Computed values

An ordered monolayer of the phosphonic acid C10H6F17O3P (R-PO(OH)2 → RPO3H* + H*, R = 1H,1H,2H,2H-perfluorodecyl, H* on a surface anion) on bare α-Al2O3(1-102) (3.08 molecules per nm², 3 per cell) was studied in rev-vdW-DF2 (remark: this kind of calculation missed its lab check; protons moved, so the layer isn't quite the equation's product), where its film thickness from the topmost atom of the uncoated substrate to the topmost atom of the monolayer, ignoring hydrogen equals 13.7 Å.
Within G0W0@ωB97X-D3(BJ)//ωB97X-D3(BJ), gaseous In(NH3) (name: ammineindium) (remark: not checked against measurements) is found to have an ionisation energy of occupied level 7, counted from the highest, degenerate levels grouped of 28.6 eV.
the reaction Rh(C2H4)2(acac)* → Rh(C2H4)(acac)* + C2H4* on Rh(111) precovered with 6.4 CH3 per nm² (1.57 nm² cell, acac: acetylacetonate) was studied in optB88-vdW//rev-vdW-DF2 (remark: the same calculation in rev-vdW-DF2 missed its lab check on clean surfaces' barriers; a lower path may have been missed; DFT didn't follow the whole path), where its reaction barrier measured from the adsorbed reactant equals 1.39 eV and its ETS relative to the gas-phase reactant equals 0.09 eV.
Within r2SCAN+rVV10, one cesium atom on an unsupported 1T-HfS2 monolayer with two sulfur vacancies, one on each side, at the closest possible distance (where it lands) is found to have a Bader charge of Cs of 0.87 e, a Hirshfeld magnetic moment of Cs of 0.05 μ_B, a spin moment of the whole cell (N↑ − N↓) of 1 μ_B, a nearest-neighbor Cs–S distance of 3.66 Å and a nearest-neighbor Cs–Hf distance of 4.15 Å.
Within HISS, the Si3≡Si• center with its central Si replaced by B near the interface between HfO2 and Si(001) (0.7 Å into the Si from interface 2, the lower (001) face of Si against HfO2) (remark: one site in one model; the same calculation in HSE06 missed its lab check) is found to have a defect level (0/-1) above EV of silicon of 1.07 eV.
A Nb_Al center in Al2AsSb (P-4m2) (an ordered alloy) was studied in DD-RSH-CAM, where its highest stable charge state equals 1 e and its lowest thermodynamically stable charge state equals 0.00 e.
the elementary step CH2CCH2* + * → CH2CCH* + H* on Co(0001) was studied in optB88-vdW//rev-vdW-DF2 (remark: not checked against measurements; the program warned about an electronic state), where its ΔEr (each adsorbed species calculated separately) equals -0.64 eV.
Within r2SCAN+rVV10, the etch step (*Ge)(*Si)Ge(OH)2 + H2O(g) + H2O(g) → (*Ge)Ge(OH)3 + *SiH + H2O(g) (H2O breaking the Ge-Si back bond, with a second H2O as the proton's relay; once the site has reacted with 1 H2O) on Si0.5Ge0.5(100)-2×1 with one H saturating the dangling bond of each dimer atom (at the Ge that starts bonded to O at 1.79, O at 1.80, Si at 2.40 and Ge at 2.44 Å, whose 2.40 Å bond breaks, 1.22 nm² cell) (remark: one random arrangement of the alloy) is found to have a transition-state imaginary frequency ν‡ (lower limit) of 835 1/cm.
gaseous ZrCpH2 (name: (cyclopentadienyl)dihydridozirconium) was studied in G0W0@ωB97X-D3(BJ)//ωB97X-D3(BJ) (remark: not checked against measurements), where its ionisation energy of occupied level 13, counted from the highest, degenerate levels grouped equals 36.0 eV and its ionisation energy of occupied level 14, counted from the highest, degenerate levels grouped equals 36.7 eV.
Within r2SCAN+rVV10, N-covered InP(110) at a coverage of 1.4 N atoms/nm², starting from the clean surface (1.47 nm² cell) (remark: a rebuilt layer, which a real surface needn't reach; this coverage is unstable against its neighbours, or a lower structure was missed) is found to have a mean Bader charge (added N bonded to 2 In and 1 P, with at least one of those over 0.6 Å above it) of -1.81 e, a mean N-In bond length (added N bonded to 2 In and 1 P, with at least one of those over 0.6 Å above it) of 2.198 Å and a mean N-P bond length (added N bonded to 2 In and 1 P, with at least one of those over 0.6 Å above it) of 1.617 Å.
the complex formed between Ti(CH3)Cl3 and SiH3 prior to the gas-phase abstraction yielding Ti(CH3)Cl2 and SiH3Cl (doublet) was studied in PW6B95-D3(BJ)//ωB97X-D3(BJ) (remark: not checked against measurements), where its enthalpy minus the summed enthalpies of the isolated reactants, all at 298 K equals -22.5 kJ/mol.
Within HSE06-D3(BJ) on r2SCAN+rVV10 geometries, a bilayer of boron phosphide on MoSSe (S-Mo-Se from the bottom) midway between AbA Bc and AbA Ca stacking (sites lettered from the bottom, anions in capitals, strained to a common lattice) (remark: not checked against measurements) is found to have a dipole potential step (upper vacuum relative to lower vacuum) of 897.4 mV.
The reaction Hf-O + HBr → Hf-Br + H-O of one molecule with one Hf-O bond in a-Hf2Si2O5N2 (at one 2.02 Å bond picked for a low transition state, with the attacked Hf bonded to 3 O and 2 N, and the leaving O to 1 Si and 1 Hf at an angle of 104° to the bond) was studied in r2SCAN+rVV10 (remark: a learned potential made the glass; the attacked bond doesn't fully break), where its ΔE_ZPE at the TS (vs. free gas + empty glass) equals 0.02 eV and its ZPE correction to the reaction energy (from the gas-phase molecule and pristine glass) equals 0.14 eV.
Within RPBE//r2SCAN+rVV10, the reaction Ta-N-H* + BCl3 → Ta-N-BCl2* + HCl (next cycle's ligand exchange; following N-H* + TaCl5 → N-TaCl4* + HCl and then N-TaCl4* + NH3 → N-TaCl3(NH2)* + HCl and then N-TaCl3(NH2)* + NH3 → N-TaCl2(NH2)2* + HCl and then N-TaCl2(NH2)2* + NH3 → N-TaCl(NH2)3* + HCl and then N-TaCl(NH2)3* + NH3 → N-Ta(NH2)4* + HCl; the grafted Ta is bonded to one NH of the surface) on β-Si3N4(0001) with 6.0 NH2 and 6.0 NH per nm² (1.50 nm² cell) (remark: r2SCAN+rVV10 missed its lab check on barriers) is found to have an E(TS) − E(adsorbed reactants) of 0.95 eV, a relative energy of the TS (separated reactants = 0) of -0.10 eV, a reverse barrier, transition-state energy minus that of an intermediate of 0.85 eV and an overall energy barrier including desorption (largest rise from any state to a subsequent one) of 0.95 eV.
The Sr_Hf–H_i complex in monoclinic hafnium(IV) oxide (P21/c) (charge 0, spin 1/2, about C1 symmetry, nucleus: O with 1 O at 2.08 Å and 4 Hf at 2.18 to 2.44 Å, 2.08 Å from the atom with the most spin) was studied in HSE06 (remark: this charge is never the stable one), where its isotropic ¹⁷O hyperfine constant A_iso equals -81.6 MHz, its anisotropic ¹⁷O hyperfine coupling constant b (A∥ = a + 2b) equals -67.0 MHz, its oxygen-17 quadrupole coupling constant (QCC) equals -6.32 MHz, its η_EFG equals 0.05, its site spin magnetisation (Voronoi-cell integration) equals 0.409 electrons and its l = 0 projected spin population in the atom's PAW sphere equals 0.013 electrons.
a threefold-coordinated Ge atom with one dangling bond and three Ge neighbours, near the interface between Al2O3 and Ge(001) (0.6 Å into the Ge from interface 2, the lower (001) face of Ge against Al2O3, total charge 0, reaction: among the atoms of Ge• + HCl, a step that breaks O-Al, Al-Cl, O-H and Al-Cl and forms Ge-Cl, Ge-H and Al-O) was studied in r2SCAN+rVV10 (remark: one path at one site in one model; not checked against measurements), where its initial-state energy, EIS, with the lone neutral dangling bond and HCl in the gas phase as the energy zero equals -1.69 eV and its energy of the final state with respect to the neutral dangling bond plus free HCl equals 0.35 eV.
Al on Zr's site next to Cl on O's site in monoclinic ZrO2 (P21/c) (charge -1, spin 1/2, on the O site with 3 Zr at a mean 2.09 Å, about C1 symmetry, nucleus: Zr with 7 O at 2.05 to 2.31 Å, 5.65 Å from the atom with the most spin) was studied in DD-PBE0 on HSE06 geometries, where its site spin magnetisation (Voronoi-cell integration) equals 0.007 electrons.
The Y_Al–Va_Al complex in aluminium nitride (charge -2, spin 1/2, about Cs symmetry, nucleus: Al with 5 N at 1.86 to 2.23 Å, 1.86 Å from the atom with the most spin) was studied in HSE06 (remark: the isotropic part lacks core polarization), where its principal ²⁷Al hyperfine coupling of smallest magnitude equals -30.7 MHz, its intermediate-magnitude principal component of A(²⁷Al) equals -32.4 MHz and its largest-magnitude principal value of the ²⁷Al hyperfine tensor equals -33.8 MHz.
Cl-substituted GaN (P63mc, N-site dopant fraction 1.39%, dopant density 6.1×10²⁰ cm⁻³) (periodic array of neutral dopants, at the undoped r2SCAN lattice, no spin-orbit coupling) was studied in LAK on r2SCAN geometries (remark: the same calculation in HSE06 missed its lab check), where its theoretical change in the gap between the host-like VBM and CBM on doping equals -0.033 eV.
A Ga atom (bonded to 4 O; 3.07 Å from the defect) at an O vacancy holding one H (charge +1; as H on metal; the missing O was bonded to 3 Ga; nearest metals Ga at 1.6 Å, Ga at 2.0 Å, Ga at 3.0 Å, Ga at 3.1 Å and Zn at 3.3 Å) in a-GaZnO (Ga:Zn = 5:1) was studied in LAK on r2SCAN geometries (remark: such values missed their lab check; a learned potential made the glass; includes a lasting rearrangement of the glass), where its ⁷¹Ga NMR quadrupolar coupling parameter C_Q equals -26.0 MHz.
the reaction Si3H8* → SiH3SiH2SiH2* + H* on Si-terminated PtSi(011) (axes b < a < c) precovered with 5.1 F per nm² (1.58 nm² cell) was studied in rev-vdW-DF2 (remark: not checked against measurements; it may split as it lands), where its ΔEr (each adsorbed species calculated separately) equals 0.03 eV.
Within r2SCAN with a full core hole, the O atom (of those within 4 Å) whose 1s level changes most at an O vacancy (charge +2) in a-InZnO (In:Zn = 5:1) (remark: such values missed their lab check; a learned potential made the glass; some sites aren't minima in HSE06; some sites include a lasting rearrangement of the glass) is found to have a mean O K-edge XAS centroid shift for the 8 sites bonded to 3 In and 1 Zn, relative to the same atom in the defect-free structure of -0.17 eV and a mean O K-edge center-of-mass shift with respect to the defect-free structure at the same site, 13 sites bonded to 4 In of -0.15 eV.
interstitial H in amorphous In-Ga-Zn oxide (In:Ga:Zn = 1:3:2) (mean over sites, Fermi level at the conduction band minimum, against ½H2) was studied in HISS (remark: a learned potential made the glass; not checked against measurements), where its ΔEf (charge +1) equals 0.02 eV.
Within r2SCAN ΔSCF, the Cl_C–Ga_Si complex in 4H-carborundum (4H polytype, charge +2, on the C site with 4 Si at 1.89 Å and the Si site with 4 C at 1.89 to 1.90 Å, atom: Ga with 3 C at 1.93 Å and 1 Cl at 2.37 Å, part of the defect) (remark: such values missed their lab check, which had only other elements) is found to have a Ga 2p BE shift referenced to the gallium-on-silicon defect with charge -1 of 2.06 eV, an initial-state component of the Ga 2p XPS chemical shift, referenced to gallium substituting for silicon in the -1 charge state of 2.03 eV and a final-state contribution to the Ga 2p core-level shift relative to Ga on the Si site in charge state -1 of 0.03 eV.
Within ωB97M-V/C-PCM//B3LYP-D4, the reaction of H2O2 with Si(OH)2(OSiH3)2 in water to give H2O and Si(OH)(OOH)(OSiH3)2 (undissociated molecules at 1 mol/L in pure water, no explicit solvent) (remark: checked against only a few measurements) is found to have a ΔrG(25 °C) of 24.3 kJ/mol.
2H-WSe2 (P63/mmc) substitutionally doped with bromine to 3.2×10²⁰ cm⁻³ (1% of the selenium sites) (bulk layered crystal, periodic array of neutral dopants, at the undoped r2SCAN+rVV10 lattice, no spin-orbit coupling) was studied in TASK on r2SCAN+rVV10 geometries (remark: not checked against measurements; its carriers are neither clearly free nor bound), where its net magnetic moment per dopant equals 0.56 μ_B, its local spin moment m_Br equals 0.01 μ_B and its magnetic moment on the nearest neighbors of Br equals 0.39 μ_B.
Within DD-PBE0 on HSE06 geometries, Ca on Ga's site next to a vacancy of O in β-Ga2O3 (C2/m) (charge 0, spin 1/2, on the O site with 3 Ga at a mean 1.91 Å and the Ga site with 6 O at a mean 2.00 Å, about C1 symmetry, nucleus: Ca with 5 O at 2.14 to 2.31 Å, part of the defect, 3.21 Å from the atom with the most spin) (remark: this charge is never the stable one; the isotropic part lacks core polarization) is found to have a ⁴³Ca Fermi contact coupling of -27.6 MHz and an anisotropic ⁴³Ca hyperfine constant b (A∥ = a + 2b) of -3.11 MHz.
Within r2SCAN+rVV10, a hexagonal wurtzite Al0.67Sc0.33N(0001) slab between the Ti-terminated (111) surfaces of two TiN electrodes shorted together (8 cation planes thick, ordered alloy with zigzag chains of the rarer cation, rock-salt TiN strained to fit the film, abrupt single-domain model, with W in place of the metal of the electrode's first plane at its top interface, polarized away from the top interface) (remark: not checked against measurements; the electrode is strained by up to 5.6%; an electrode reconstructed) is found to have a ΔSBH_n (top interface, relative to unmodified) of 0.00 eV.
W_i in amorphous HfO2 (Fermi level at mid-gap) was studied in r2SCAN (remark: not checked against measurements; a learned potential made the glass), where its most stable charge state equals 5 e.
Within HSE06 on r2SCAN geometries, an In atom (bonded to 5 O and 1 H; to 5 O without the defect; 1.89 Å from the defect) at an O vacancy with one H 3.2 Å away (charge -1; as H on metal; the missing O was bonded to 4 In; the metals nearest to the vacant site are In at 1.8 Å, In at 1.8 Å, In at 2.4 Å, In at 3.8 Å and In at 3.8 Å) in a-InGaO (In:Ga = 3:1) (remark: such values missed their lab check, which had only other elements; a learned potential made the glass; metals trap two of the electrons, and in HSE06 such forms are almost never as stable as charge +1) is found to have a C_Q(¹¹⁵In) of -201 MHz.
Within harmonic transition-state theory on optB88-vdW//rev-vdW-DF2, the reaction Cu(hfac)(vtms)* + H* → Cu(vtms)* + Hhfac* on Cu(111) (Hhfac: hexafluoroacetylacetone (enol), hfac: hexafluoroacetylacetonate, vtms: vinyltrimethylsilane, SiC5H12) (remark: the same calculation in rev-vdW-DF2 missed its lab check on barriers; the saddle is only one stage's, and another may be higher; DFT didn't follow the whole path) is found to have a log10(kf/s⁻¹) at 200 °C, per site at unit coverages of 4.1, a log10(kf/s⁻¹) at 300 °C, per site at unit coverages of 5.7, a log10(kf/s⁻¹) at 400 °C, per site at unit coverages of 6.9 and a log10 of the reverse rate constant in s⁻¹ at 300 °C, per site at unit coverages of 10.3.
gaseous CF3CH2OH (name: 2,2,2-trifluoroethanol) was studied in binary-encounter-Bethe (BEB) theory on G0W0 levels//ωB97X-D3(BJ) (remark: this method missed its lab check), where its peak electron-impact total ionization cross section (TICS) equals 9.25 Å².